Simulation summary

Ni₆PdPt (space group Fm-3m) by DFT-r2SCAN -> magnetic moment per atom 0.68 μB per atom
Sr2CoPdO4 (space group Pm) by r²SCAN+U -> volumetric mass density 5.63 g/cm3, decomposition energy (negative if stable) 93 meV atom⁻¹
BiGaO₂ (space group P2₁/c) by r²SCAN+rVV10 -> volumetric mass density 7.59 g/cm3, decomposition energy (negative if stable) 187 meV atom⁻¹, cohesive energy (E_coh) 4.26 eV per atom
VSi₆C₆HS₂ (space group P3m1) by DFT-r2SCAN -> magnetic moment per atom 0.00 μB per atom
V₂MnCo₃ (space group P-3m1), (10-13) surface plane by r²SCAN+rVV10 -> workfunction 4.46 eV
orthorhombic calcium manganite by SCAN -> atomic volume 10.2 Å3/atom
Nb3V2Ge (space group C2/c) by DFT-r2SCAN -> magnetic moment per atom 0.00 μB per atom
TiV₂S₇ (space group Pmmn) by r²SCAN+rVV10 -> atomic volume 18.3 Å3/atom
SrSc₃As₃ (space group P4/nmm) by DFT-r2SCAN -> volumetric mass density 4.25 g/cm3, decomposition energy (negative if stable) 67 meV atom⁻¹, cohesive energy (E_coh) 4.56 eV per atom, density of states at the Fermi level 0.25 per eV per atom
Fe₂Ge₂O₃Cl₈ (space group P-3) by r²SCAN+U+rVV10 -> volumetric mass density 2.38 g/cm3, decomposition energy (negative if stable) 303 meV atom⁻¹
PmUSn₃ (space group Cmmm) by DFT-r2SCAN -> volumetric mass density 8.97 g/cm3, decomposition energy (negative if stable) 70 meV atom⁻¹, density of states at the Fermi level 0.47 per eV per atom
V₂SiO₄ (space group Fd-3m) by r²SCANh -> calculated energy band gap 2.79 eV
InOsO₄ (space group P2₁2₁2) by DFT-r2SCAN -> atomic volume 11.7 Å3/atom
Cu₃VO₃ (space group P-3) by r²SCAN+U -> atomic volume 11.1 Å3/atom
CaLaCo₂Ni₆B₂ (space group Cmmm) by DFT-r2SCAN -> G-modulus 62 GPa, E 161 GPa
WFe3Pd4 (space group I4/mmm) by DFT-r2SCAN -> volumetric mass density 11.49 g/cm3, decomposition energy (negative if stable) 158 meV atom⁻¹, cohesive energy (E_coh) 4.76 eV per atom, density of states at the Fermi level 0.55 per eV per atom
Ti₂AsF (space group P4mm) by r²SCAN+rVV10 -> largest local moment 0.64 μ_B, magnetisation μ0M 0.08 T, unsigned degree of spin polarisation at EF 45 %, FM stabilisation energy against the most favourable competing order 5 meV per magnetic atom
bismuth oxide (space group Cmc2₁) by DFT-r2SCAN -> E_form -1.24 eV per atom; vs experimental value: Bi2O3 (monoclinic, P21/c): formation enthalpy -574 kJ/mol (298 K)
Sr₂MnAuTe₂F₃ (space group R-3m) by r²SCAN+rVV10 -> E_form -2.41 eV per atom
Fe₈CoRuRh₆ (space group Pm-3m) by DFT-r2SCAN -> E_form -0.20 eV per atom
Zr₂Cr₃Si₅ (space group Ibam) by DFT-r2SCAN -> E_form -0.39 eV per atom
V₃CS₂ (space group P6₃/mmc) by DFT-r2SCAN -> E_form -0.91 eV per atom
Mg₂Cr₂S₅ (space group C2/m) by r²SCAN+rVV10 -> atomic volume 17.8 Å3/atom
MnTiN₂ (space group P2/c) by DFT-r2SCAN -> G-modulus 99 GPa, E 253 GPa